Within rev-vdW-DF2, RhCl(CO)2* → RhCl(CO)* + CO* on Al/Rh-terminated RhAl(110) with 15.8 Rh/nm² preadsorbed (in-plane cell area 1.01 nm²) (remark: the surface itself rearranges) is found to have a Rh-C bond length in the transition state (breaking bond) of 2.67 Å, an absolute value of the transition-state imaginary frequency, frozen slab of 87 cm^-1, a q_Bader(ads) at the TS of -0.53 e and a zero-point energy correction to the forward activation energy of -0.01 eV.
the reaction Rh(Me-amd)(CO)2* → Rh(Me-amd)(CO)* + CO* on Rh(111) precovered with 6.4 CH3 per nm² (1.57 nm² cell, Me-amd: N,N'-dimethylacetamidinate) was studied in rev-vdW-DF2 (remark: the saddle has no imaginary mode on a rigid slab), where its Rh-C bond length in the transition state (breaking bond) equals 2.35 Å, its q_Bader(ads) at the TS equals -0.43 e and its zero-point energy correction to the forward activation energy equals -0.05 eV.